Simulation summary

With r²SCAN, we obtain for interstitial I diffusion in orthorhombic nickel monosilicide (Pnma) (at rest I takes a site of Si and pushes that atom out, at the highest saddle for diffusion in three dimensions, I next to 2 Ni and 5 Si, host Ni/Si displaced off the lattice sites) an I vibrational energy ħω (lowest of three modes, frozen host lattice) of 14 meV, an I LVM energy (middle of 3 modes, fixed host) of 16 meV and a highest I vibrational frequency ħω in the rigid-lattice approximation of 21 meV.